vdW-DF predicts that LaSb [P63/mmc] (remark: doubtful: it includes the strain energy of another functional's geometry) has an energy relative to the Pm3̄m phase of -83.44 meV per atom. PET-OMat-S (machine-learned potential) predicts that PbHfS3 [R-3c] has an energy relative to the Pm3̄m phase of -138.3 meV per atom. DFT-LDA gives orthorhombic cesium lead bromide an energy relative to the Pm3̄m phase of -55.74 meV per atom. PET-OMAD-S (machine-learned potential) predicts that silicon [Pm3̄m] (initialized in the R3̄m phase) (remark: doubtful: it includes the strain energy of another functional's geometry) has an energy relative to the Pm3̄m phase of -1.02 meV per atom. PET-MAD-S 1.6 (machine-learned potential) predicts that Pd₃Al [Fm3̄m] has an energy relative to the Pm3̄m phase of 43.92 meV per atom. MS2 gives cubic perovskite KTO (initialized in the P4mm phase) (remark: doubtful: it includes the strain energy of another functional's geometry) an energy relative to the Pm3̄m phase of -0.04 meV per atom. rSCAN gives niobium trialuminide [Pmm2] (remark: doubtful: it includes the strain energy of another functional's geometry) an energy relative to the Pm3̄m phase of 45.35 meV per atom.